Computed values

- Si₃N₄ (amorphous, surface NH₂: 4.3 nm⁻², surface NH: 4.3 nm⁻²), etch step (*N)3Si(NH2) + HF(g) → (*N)2SiF(NH2) + *NH (HF breaking the Si-N back bond), Si site with initial Si-N bond lengths of 1.73, 1.73, 1.79 and 1.79 Å, cleavage of the 1.79 Å bond, 1.16 nm² surface cell: HSE06-D3(BJ)//r²SCAN+rVV10 (remark: its edge-sharing tetrahedra may be unusually reactive; one patch of a glass that a learned potential made; one site of one small amorphous model; the surface is metastable, as it has a lower form) calculated gap of the thin slab with its surface states (with the products adsorbed) 4.30 eV
- amorphous SiO₂ surface with 1.4 free OH/nm², etch step (*O)3SiF + HF(g) → (*O)2SiF2 + *OH (HF breaking the Si-O back bond), 1.45 nm² slab cell, reaction at the Si with starting bonds of 1.58 Å to F and 1.63, 1.63 and 1.65 Å to O, of which the 1.65 Å one is cleaved: HSE06-D3(BJ)//r²SCAN+rVV10 (remark: one patch of a glass that a learned potential made; one site of one small amorphous model; the surface is metastable, as it has a lower form) calculated gap of the thin slab with its surface states (before the step) 6.94 eV, highest occupied level of the slab (before the step, relative to vacuum) -8.98 eV, lowest unoccupied level of the slab (before the step, relative to vacuum) -2.03 eV
- Si(111), with one F on each top Si atom, etch step (*Si)3SiF + HCl(g) → (*Si)2SiClF + *SiH (HCl breaking the Si-Si back bond), 1.15 nm² cell: HSE06-D3(BJ)//r²SCAN+rVV10 (remark: its k-points omit Γ, so the gap may be too wide) calculated gap of the thin slab with its surface states (before the step) 1.74 eV, highest occupied level of the slab (before the step, relative to vacuum) -7.18 eV, lowest unoccupied level of the slab (before the step, relative to vacuum) -5.45 eV, calculated gap of the thin slab with its surface states (at the transition state) 1.62 eV, calculated gap of the thin slab with its surface states (with the products adsorbed) 1.82 eV